{"formula": "bismuth indium telluride Bi3InTe6", "sg": "Cmc21", "case": "(0 1 0) surface plane, thickness t = 7.6 Å", "xc": "r²SCAN", "surface energy σ [J m-2]": 0.15}
{"formula": "intermetallic La2Ni2Ga", "sg": "C2/c", "case": "(0 1 0) surface plane, thickness t = 11.0 Å", "xc": "EV93", "work function φ [eV]": 2.57}
{"formula": "intermetallic TaZn3", "sg": "P63/mmc", "case": "Mn substitutional on Ta (site 2 of 2), site fraction 1/12", "xc": "r²SCAN", "density of electronic states g(E) within roughly 0.4 eV on either side of the Fermi level [states/eV per atom]": 0.338, "degree of spin polarisation around EF [%]": 4.47, "M_tot per cell [Bohr magnetons]": 2.523, "largest on-site spin moment [Bohr magnetons]": 3.563}
{"formula": "TaTe4I", "sg": "P-1", "case": "2D form, 2 layers thick", "xc": "rVV10", "cleavage energy [J m-2]": 0.39}
{"formula": "delta-Pd2Al3", "case": "Si substitutional on Pd, site fraction 1/18", "xc": "r²SCAN", "density of electronic states g(E) within roughly 0.4 eV on either side of the Fermi level [states/eV per atom]": 0.203}
{"formula": "yttrium bismuth oxide Y2BiO2", "sg": "I4/mmm", "case": "Re substitutional on Y, site fraction 1/10", "xc": "r²SCAN", "energy of substitution [eV]": 8.83}
{"formula": "Sb6SeTe8", "sg": "C2/m", "case": "sheet, 1 layer", "xc": "TASK", "CBM depth below vacuum [eV]": 3.73}
{"formula": "TlZnCl3", "sg": "C2/m", "xc": "GGA-PBEsol", "polycrystalline transverse sound velocity [km/s]": 1.134, "Debye temperature ΘD from the average sound velocity [K]": 125.6}
{"formula": "SnSi7Ge8", "sg": "P3m1", "xc": "LDA (VWN)", "computed ε(lowest unoccupied) − ε(highest occupied) [eV]": 0.078}
{"formula": "lanthanum cobalt rhodium carbide La6CoRhC8", "sg": "P-1", "xc": "MACE-MPA-0 (machine-learned potential)", "bulk modulus [GPa]": 89}
{"formula": "gold copper gallium oxide AuCuGa2O4", "sg": "P-6m2", "case": "Ni substitutional on Cu, site fraction 1/4", "xc": "GGA-PBEsol", "energy of substitution [eV]": 0.77}
{"formula": "intermetallic La2Cu4Zn3Ga", "sg": "P-4m2", "case": "neutral Zn vacancy defect (4-fold site), pure-element reservoirs, 30-atom supercell", "xc": "LDA", "remark": "doubtful: it includes the strain energy of another functional's geometry", "defect formation energy [eV]": 1.28}